compound, symmetry, method, remark, maximum zone-center phonon frequency (no LO-TO splitting) [1/cm]
LaPdGaN, P4/nmm, PET-OMAD-S (machine-learned potential), without LO-TO splitting, 595